First-principles data

Compound	Symmetry	Method	Result
Nb₃Bi	Pm3̄n, cubic	PET-OMat-S (machine-learned potential)	polycrystalline shear modulus in the Voigt-Reuss-Hill approximation 37.45 GPa; Young's modulus (Voigt–Reuss–Hill average) 103.4 GPa; single-crystal elastic constant C11 215.6 GPa; single-crystal elastic constant C12 108.8 GPa; single-crystal elastic constant C44 29.44 GPa; Hill-averaged Poisson ratio 0.381
K₂NaSbS₄	I4̄2m, tetragonal	SevenNet-l3i5 (machine-learned potential)	polycrystalline shear modulus in the Voigt-Reuss-Hill approximation 3.44 GPa; Young's modulus (Voigt–Reuss–Hill average) 9.62 GPa; highest Gamma-point phonon wavenumber of the calculated cell 362.0 1/cm; Hill-averaged Poisson ratio 0.397; v_L (polycrystal) 2.795 km s⁻¹; v_t (polycrystal) 1.153 km s⁻¹
Sc₃InGaN₅	Cm, monoclinic	SevenNet-0 (machine-learned potential)	polycrystalline shear modulus in the Voigt-Reuss-Hill approximation 100.4 GPa; Young's modulus (Voigt–Reuss–Hill average) 257.3 GPa; highest Gamma-point phonon wavenumber of the calculated cell 562.1 1/cm
La₄S₃Se₃	Pmc2₁, orthorhombic	PET-OMAD-S+D3(BJ) (machine-learned potential)	polycrystalline shear modulus in the Voigt-Reuss-Hill approximation 18.30 GPa; Young's modulus (Voigt–Reuss–Hill average) 49.40 GPa; Hill-averaged Poisson ratio 0.350
SnSi5Ge5C	Cm	PET-OMat-S (machine-learned potential)	polycrystalline shear modulus in the Voigt-Reuss-Hill approximation 52.09 GPa; Young's modulus (Voigt–Reuss–Hill average) 127.4 GPa; highest Gamma-point phonon wavenumber of the calculated cell 709.3 1/cm; ΔH_mix relative to SnSi₅Ge₆ (Cm) and SnSi₅C₆ (Cm) 89.22 meV/atom; Hill-averaged Poisson ratio 0.223; empirically predicted hardness H_V 7.866 GPa
Fe₃Ag	Pm3̄m, cubic	EAM (force field)	polycrystalline shear modulus in the Voigt-Reuss-Hill approximation 42.30 GPa; Young's modulus (Voigt–Reuss–Hill average) 112.8 GPa; highest Gamma-point phonon wavenumber of the calculated cell 223.9 1/cm; mixing energy relative to Ag and Fe in the Fm3̄m structure 13.85 meV/atom; Hill-averaged Poisson ratio 0.333; v_L (polycrystal) 4.508 km s⁻¹
Ba₂OI₂	Ibam, orthorhombic	DFT (PBE)	polycrystalline shear modulus in the Voigt-Reuss-Hill approximation 7.99 GPa; Young's modulus (Voigt–Reuss–Hill average) 21.33 GPa; Hill-averaged Poisson ratio 0.334
Al₄PAs₃	Pm, monoclinic	GFN1-xTB (tight binding)	polycrystalline shear modulus in the Voigt-Reuss-Hill approximation 30.57 GPa; Young's modulus (Voigt–Reuss–Hill average) 79.83 GPa; highest Gamma-point phonon wavenumber of the calculated cell 398.7 1/cm; Hill-averaged Poisson ratio 0.305; empirically predicted hardness H_V 4.617 GPa; v_L (polycrystal) 5.577 km s⁻¹